First-principles data

Within PBEsol, LaBiO2Se [I4mm] (on the lattice of LaBiO2Te) (remark: without LO-TO splitting) is found to have a highest zone-center phonon frequency of 396 cm-1.
Within SevenNet-l3i5+D3(BJ) (machine-learned potential), monoclinic Mo2 S1 Se2 Te1 [Pm, no. 6] (+2% biaxial strain in the (001) plane) is found to have a lowest optical phonon at the zone centre (negative if imaginary) of 79.13 cm⁻¹.
Within PBEsol, tetragonal Ge1 Ru2 Sn1 [P4/mmm, no. 123] is found to have a phonon-limited resistivity at 300 K of 9.9 μΩ cm.
Within r2SCAN+SOC, hexagonal Ag1 Lu1 Sn1 [P6$_{3}$mc, no. 186] is found to have a volume of 22.7 Å³/atom.
Within PBEsol, Na2SrPbCl6 [R3] (+3.38% shear strain between [11-20] and [1-100]) (remark: without LO-TO splitting) is found to have a highest zone-center phonon frequency of 221 cm-1.
Within PET-OMat-S (machine-learned potential), rhombohedral CsSbCl$_{6}$ (cesium hexachloroantimonate(V)) [R$\bar{3}$, no. 148] (-1.2% biaxial strain in the (0001) plane) is found to have an energy relative to the unstrained cell of 0.228 meV/atom and a mean in-plane stress, positive in tension of -0.090 GPa.
Within DSH, cubic Li1 Pb1 Rh1 Ti1 [F$\bar{4}$3m, no. 216] is found to have a computed band gap of 1.18 eV.
monoclinic Ag2 Br1 Cl5 Pb2 [Cm, no. 8] was studied in HSE06, where its highest zone-centre vibration of the computed cell equals 210.4 cm⁻¹ and its energy of mixing from AgPbBr3 and AgPbCl3 in the Pm structure equals 0.792 meV/atom.
tetragonal Sb1 Ta1 Y1 [P4/nmm, no. 129] was studied in PET-MAD-S 1.6 (machine-learned potential) (remark: without LO-TO splitting), where its highest zone-center phonon frequency equals 195 cm-1.
Within PBEsol, trigonal Cd1 Hg2 Mg1 Te4 [P3m1, no. 156] is found to have a formation energy of -0.36 eV/atom.
Within LDA, cubic Mg3 O4 Zn1 [Pm$\bar{3}$m, no. 221] (+2% biaxial strain in the (001) plane, other dimensions held) is found to have a computed smallest direct gap of 3.283 eV.
Within AM05, orthorhombic Ag1 Cu1 Sc2 [Cmcm, no. 63] is found to have a density of states within about 0.2 eV of the Fermi level of 0.770 states/eV per atom.